Computed values

r2SCAN predicts that a silicon interstitial in cobalt monosilicide [P2₁3] (non-split, open-site interstitial, lowest E_f of those found) has a ΔV_rel, 128-site supercell of 19.7 Å^3.